Computed values

compound  symmetry  system  method  remark  result
silicon  -  sulfur–sulfur defect pair (S_Si–S_Si), charge +1, spin 1/2, about D3d symmetry, nucleus: Si with 4 Si at 2.35 to 2.36 Å, 4.51 Å from the atom with the most spin, mean of 6 alike  PBEsol on HSE06 geometries  probably depends on the cell's size; sensitive to the k-mesh  Voronoi spin population of the atom 0.002 electrons
4H-silicon carbide  P63mc, no. 186  complex formed by a vanadium-on-silicon substitution and a silicon vacancy, 4H polytype, charge -2, spin 1/2, on the hexagonal site of Si and the quasi-cubic site of Si, about C1 symmetry, nucleus: Si with 4 C at 1.82 to 1.91 Å, 1.82 Å from the atom with the most spin  DD-PBE0 on HSE06 geometries  the ground state is unsure  Voronoi spin population of the atom 0.007 electrons
monoclinic hafnium oxide  -  lanthanum–lithium defect pair (La_Hf–Li_i), charge +2, spin 1, about C1 symmetry, nucleus: Hf with 7 O at 2.01 to 2.38 Å and 1 Li at 2.78 Å, 3.96 Å from the atom with the most spin  r²SCAN on HSE06 geometries  -  Voronoi spin population of the atom -0.013 electrons
tetragonal rutile tin dioxide  -  antimony–zinc defect pair (Sb_Sn–Zn_Sn), charge +1, spin 1, about C1 symmetry, nucleus: Sn with 6 O at 2.00 to 2.16 Å, 2.16 Å from the atom with the most spin, mean of 2 alike  HSE  -  Voronoi spin population of the atom -0.007 electrons; PAW-sphere s spin population of the atom -0.003 electrons; p contribution to the site's PAW-sphere spin magnetisation -0.007 electrons; d contribution to the site's PAW-sphere spin magnetisation -0.003 electrons; f-orbital spin population in the atom's PAW sphere 0.001 electrons
HfZrO4  Pc  W on Hf's site, polar orthorhombic phase, Hf and Zr in alternate (001) planes, charge 0, spin 1, about C1 symmetry, nucleus: Zr with 7 O at 2.04 to 2.26 Å, 3.44 Å from the atom with the most spin  r²SCAN on HSE06 geometries  -  Voronoi spin population of the atom 0.006 electrons